DFT results

At the PBEsol level, Sc4Cu3 in R-3m, no. 166 shows a lowest optical phonon at the zone centre (negative if imaginary) of 95.66 cm⁻¹, a resistivity from phonons at 300 K (in the basal plane) of 50.97 μΩ cm, a resistivity from phonons at 300 K (along c) of 59.25 μΩ cm, an electron-phonon coupling constant λ of 0.537 and an electrons' mean free path at 300 K of 2.674 nm. According to HSE06, Al4P3As in Pmm2 has a theoretical smallest direct gap of 2.160 eV, a shear modulus (Hill average) of 49.82 GPa, a Young's modulus (Hill average) of 125.4 GPa, a Poisson's ratio (Hill average) of 0.259, a Vickers hardness (empirical estimate) of 7.523 GPa and a longitudinal speed of sound in a polycrystal of 7.501 km/s. At the WC level, NiCu in Pm-3m, no. 221 shows a density of states within about 0.2 eV of the Fermi level of 1.943 states/eV per atom, a mean Fermi velocity of 1.710 10⁵ m/s and a largest spin moment on one atom of 0.002 μB. According to PBEsol, BeHgS2 in P-4m2, no. 115 has a mean electron mass of 0.16 m_e. At the MS1 level, BaLaZr2O5 in P4/mmm (remark: doubtful: it includes the strain energy of another functional's geometry) shows an energy of formation of -3.14 eV/atom. At the r2SCAN level, TaNbSi3C5 in P3m1 (at 6 GPa) shows a resistivity from phonons at 300 K (in the basal plane) of 125.1 μΩ cm, a resistivity from phonons at 300 K (along c) of 618.1 μΩ cm, an electron-phonon coupling constant λ of 1.438 and an electrons' mean free path at 300 K of 1.779 nm. According to r2SCAN, TiIn6 in Fm-3m (on the lattice of ZrIn6) (remark: doubtful) has a net moment of 0.06 μB/atom. According to r2SCAN, RbCdIrBr4Cl2 in C2, no. 5 (remark: without LO-TO splitting) has a top optical phonon of 310 cm-1. At the PBEsol level, Sn3Ge4C in P3m1, no. 156 shows a density of states within about 0.2 eV of the Fermi level of 0.132 states/eV per atom. At the revTPSS level, CoPdB2 in Amm2, no. 38 (remark: doubtful: it includes the strain energy of another functional's geometry) shows an energy of formation of -0.16 eV/atom. At the LDA level, NaFeSe2 in I-4m2, no. 119 (remark: not the ground state) shows a net moment of 0.00 μB/atom. According to r2SCAN, ordered BeAs0.5P3.5 in P1, no. 1 has a theoretical band gap of 0.55 eV. At the PBEsol level, Cu3PtNi2 in P3m1 shows an elastic constant C13 of 126.3 GPa, an elastic constant C33 of 334.9 GPa, an elastic constant C44 of 62.72 GPa, a largest spin moment on one atom of 0.448 μB, a Poisson's ratio (Hill average) of 0.323 and a longitudinal speed of sound in a polycrystal of 5.190 km/s. At the PBEsol level, ZnSiN2 in R-3m, no. 166 (+0.8% [0001] uniaxial strain) (remark: without LO-TO splitting) shows a top optical phonon of 717 cm-1. At the HSE06 level, HfZrAu2Al2 in Amm2, no. 38 shows a theoretical band gap of 0.00 eV. According to r2SCAN, In2SbBi in I-42d (remark: without LO-TO splitting) has a top optical phonon of 170 cm-1.